Calculations on interstitial O at the asymmetric 52.2° grain boundary (3 -4 0)/(2 -11 10) (Σ75) in bcc Mo (site ranked 1 of 142 from the most stable by a learned potential, 0.67 solute atoms per nm²) with DFT-r2SCAN (remark: not checked against measurements) yield an energy of segregation from the most favorable bulk Mo site (negative for exothermic segregation) of -2.89 eV.